Calculated properties

HSE06 on r2SCAN geometries gives an O atom (bonded to 3 In; 3.48 Å from the defect) at an O vacancy (charge 0; the missing O was bonded to 2 In, 1 Ga and 1 Zn; nearest metals Ga at 1.7 Å, In at 2.0 Å, In at 2.2 Å, Zn at 2.2 Å and Zn at 3.1 Å) in amorphous indium gallium zinc oxide with an atomic ratio of In:Ga:Zn = 2:1:1 (remark: such values missed their lab check; a learned potential made the glass; it may ionize in a larger cell) a quadrupole coupling C_Q of ¹⁷O of 4.28 MHz. r2SCAN with semicore states predicts that an O atom (bonded to 1 In, 1 Ga and 1 Zn at 1.83 to 2.12 Å) in InGaZnO₄ in a low-density amorphous state at 5.53 g/cm³ (melt-quench model no. 5, without defects) (remark: such values missed their lab check; a learned potential made the glass) has a quadrupole coupling C_Q of ¹⁷O of 5.20 MHz. LAK on r2SCAN geometries gives an O atom (bonded to 2 In and 1 Ga; 3.20 Å from the defect) at an O vacancy (charge +2; the missing O was bonded to 3 In; nearest metals In at 2.3 Å, In at 2.4 Å, In at 2.5 Å, In at 2.8 Å and Ga at 3.7 Å) in indium gallium oxide (amorphous, 3 In per 1 Ga) (remark: such values missed their lab check; a learned potential made the glass) a quadrupole coupling C_Q of ¹⁷O of 4.72 MHz. DFT-r2SCAN gives an O atom (bonded to 3 In and 1 Zn at 1.92 to 2.23 Å) in indium zinc oxide (amorphous, 5 In per 1 Zn) (melt-quench model no. 2, without defects) (remark: such values missed their lab check; a learned potential made the glass) a quadrupole coupling C_Q of ¹⁷O of -1.71 MHz and a field-gradient asymmetry η of 0.39. DFT-r2SCAN gives an O atom (bonded to 2 In and 2 Zn; 2.94 Å from the defect) at an O vacancy holding two H (charge +2; as one H on metal and a hydroxyl; the missing O was bonded to 2 In and 2 Zn; nearest metals Zn at 1.9 Å, In at 2.0 Å, In at 2.3 Å, Zn at 3.0 Å and Zn at 3.5 Å) in indium zinc oxide (amorphous, 1 In per 2 Zn) (remark: such values missed their lab check; a learned potential made the glass; the sign means little, as η is near 1) a quadrupole coupling C_Q of ¹⁷O of -2.83 MHz and a field-gradient asymmetry η of 0.96. HSE06 on r2SCAN geometries predicts that an O atom (bonded to 1 Ga and 2 Zn; 3.22 Å from the defect) at interstitial H (charge +1; as a hydroxyl; nearest metals Ga at 2.4 Å, Ga at 2.6 Å, In at 2.8 Å, Zn at 3.1 Å and In at 3.3 Å) in amorphous In-Ga-Zn oxide (In:Ga:Zn = 1:1:2) (remark: such values missed their lab check; a learned potential made the glass) has a quadrupole coupling C_Q of ¹⁷O of 4.65 MHz. LAK on r2SCAN geometries predicts that an O atom (bonded to 2 Ga and 1 Zn at 1.83 to 2.06 Å) in amorphous indium gallium zinc oxide with an atomic ratio of In:Ga:Zn = 1:3:2 (melt-quench model no. 4, without defects) (remark: such values missed their lab check; a learned potential made the glass) has a quadrupole coupling C_Q of ¹⁷O of 4.97 MHz. LAK on r2SCAN geometries gives an O atom (bonded to 2 Ga and 2 Zn; to 2 Ga and 1 Zn without the defect; 3.56 Å from the defect) at an O vacancy holding two H (charge +2; as one H on metal and a hydroxyl; the missing O was bonded to 1 In, 2 Ga and 1 Zn; nearest metals Ga at 1.7 Å, Ga at 2.2 Å, In at 2.4 Å, Zn at 2.5 Å and Zn at 3.6 Å) in amorphous In-Ga-Zn oxide (In:Ga:Zn = 1:2:1) (remark: such values missed their lab check; a learned potential made the glass) a quadrupole coupling C_Q of ¹⁷O of 3.96 MHz. HSE06 on r2SCAN geometries gives an O atom (bonded to 4 Zn; 3.13 Å from the defect) at interstitial H (charge -1; as H on metal; nearest metals Zn at 1.7 Å, Zn at 1.8 Å, In at 2.7 Å, Zn at 2.7 Å and Zn at 2.9 Å) in amorphous In-Zn oxide (In:Zn = 1:3) (remark: such values missed their lab check; a learned potential made the glass; usually not the lowest form at this charge) a quadrupole coupling C_Q of ¹⁷O of 2.39 MHz. DFT-r2SCAN predicts that an O atom (bonded to 2 In, 1 Ga and 1 Zn; 2.54 Å from the defect) at interstitial H (charge -1; as H on metal; nearest metals In at 1.8 Å, Ga at 2.2 Å, Zn at 2.3 Å, In at 3.1 Å and In at 3.3 Å) in amorphous In-Ga-Zn oxide (In:Ga:Zn = 3:1:2) (remark: such values missed their lab check; a learned potential made the glass; usually not the lowest form at this charge) has a quadrupole coupling C_Q of ¹⁷O of 3.39 MHz and a field-gradient asymmetry η of 0.51. LAK on r2SCAN geometries gives an O atom (bonded to 1 In and 2 Ga; 2.76 Å from the defect) at interstitial H (charge -1; as H on metal; nearest metals Ga at 1.5 Å, In at 3.0 Å, In at 3.0 Å, Ga at 3.1 Å and Ga at 3.2 Å) in indium gallium oxide (amorphous, 1 In per 2 Ga) (remark: such values missed their lab check; a learned potential made the glass; usually not the lowest form at this charge) a quadrupole coupling C_Q of ¹⁷O of 4.27 MHz. LAK on r2SCAN geometries predicts that an O atom (of a hydroxyl; neighbours In at 2.17 Å (which has 6 O), In at 2.29 Å (7 O), In at 2.31 Å (5 O); H at 0.979 Å; 0.98 Å from the defect) at interstitial H (charge -1; as a hydroxyl; nearest metals In at 2.4 Å, Ga at 2.5 Å, In at 2.5 Å, In at 2.7 Å and Ga at 3.0 Å) in amorphous In-Ga oxide (In:Ga = 1:1) (remark: such values missed their lab check; a learned potential made the glass; metals trap two of the electrons, and in HSE06 such forms are almost never as stable as charge +1; includes a lasting rearrangement of the glass) has a quadrupole coupling C_Q of ¹⁷O of -5.67 MHz and a field-gradient asymmetry η of 0.43. DFT-r2SCAN predicts that an O atom (bonded to 3 In; 3.72 Å from the defect) at an O vacancy (charge +2; the missing O was bonded to 3 In; nearest metals In at 1.7 Å, In at 2.3 Å, In at 2.4 Å, In at 3.1 Å and In at 3.3 Å) in amorphous indium gallium zinc oxide with an atomic ratio of In:Ga:Zn = 10:1:1 (remark: such values missed their lab check; a learned potential made the glass; includes a lasting rearrangement of the glass) has a quadrupole coupling C_Q of ¹⁷O of 5.30 MHz and a field-gradient asymmetry η of 0.38. HSE06 on r2SCAN geometries gives an O atom (bonded to 1 In and 2 Ga; 2.62 Å from the defect) at an O vacancy holding one H (charge -1; as H on metal; the missing O was bonded to 2 In and 2 Ga; nearest metals In at 1.5 Å, Zn at 1.7 Å, In at 2.3 Å, Ga at 2.8 Å and Ga at 3.7 Å) in amorphous indium gallium zinc oxide with an atomic ratio of In:Ga:Zn = 4:2:3 (remark: such values missed their lab check; a learned potential made the glass; metals trap two of the electrons, and in HSE06 such forms are almost never as stable as charge +1; the sign means little, as η is near 1) a quadrupole coupling C_Q of ¹⁷O of -4.15 MHz. DFT-r2SCAN gives an O atom (bonded to 2 Ga and 1 Zn; to 1 Ga and 2 Zn without the defect; 3.41 Å from the defect) at interstitial H (charge -1; as a hydroxyl; nearest metals Ga at 2.4 Å, Ga at 2.4 Å, Zn at 2.9 Å, Ga at 2.9 Å and Ga at 3.3 Å) in gallium zinc oxide (amorphous, 5 Ga per 1 Zn) (remark: such values missed their lab check; a learned potential made the glass; metals trap two of the electrons, and in HSE06 such forms are almost never as stable as charge +1) a quadrupole coupling C_Q of ¹⁷O of 5.05 MHz and a field-gradient asymmetry η of 0.38. HSE06 on r2SCAN geometries predicts that an O atom (bonded to 3 In and 1 Zn at 1.94 to 2.29 Å) in amorphous In-Zn oxide (In:Zn = 2:1) (defect-free, quenched sample 1) (remark: such values missed their lab check; a learned potential made the glass) has a quadrupole coupling C_Q of ¹⁷O of -2.48 MHz.